La$_{2}$Mo$_{2}$C$_{3}$ (C2/m); r²SCAN; per-atom electron population of the occupied La(5d) states 2.1; per-atom electron population of the occupied La(4f) states 0.2; occupied La 4f band centre relative to E$_{F}$ -1.85 eV; per-atom electron population of the occupied Mo(4d) states 4.9; occupied Mo 4d band centre relative to E$_{F}$ -2.87 eV; per-atom electron population of the occupied C(2p) states 3.1
TlInBr$_{3}$ (P2$_{1}$/c); r2SCAN+rVV10; per-atom electron population of the occupied Tl(6s) states 2.0; occupied Tl 6s band center relative to the valence band maximum -3.74 eV; per-atom electron population of the occupied Tl(6p) states 0.8; per-atom electron population of the occupied In(5s) states 1.1; occupied In 5s band center relative to the valence band maximum -4.99 eV; per-atom electron population of the occupied In(5p) states 1.6
CaTi$_{2}$Sb$_{2}$O (P4/mmm); r²SCAN; per-atom electron population of the occupied Ti(3d) states 2.7; occupied Ti 3d band centre relative to E$_{F}$ -2.53 eV; per-atom electron population of the occupied Sb(5s) states 1.7; occupied Sb 5s band centre relative to E$_{F}$ -9.63 eV; per-atom electron population of the occupied Sb(5p) states 4.2; occupied Sb 5p band centre relative to E$_{F}$ -2.78 eV
HfZr2Fe4As4 (Pm); r²SCAN; per-atom electron population of the occupied Hf(5d) states 3.3; occupied Hf 5d band centre relative to E$_{F}$ -3.17 eV; per-atom electron population of the occupied Zr(4d) states 3.2; occupied Zr 4d band centre relative to E$_{F}$ -2.78 eV; per-atom electron population of the occupied Fe(3d) states 6.7; occupied Fe 3d band centre relative to E$_{F}$ -2.78 eV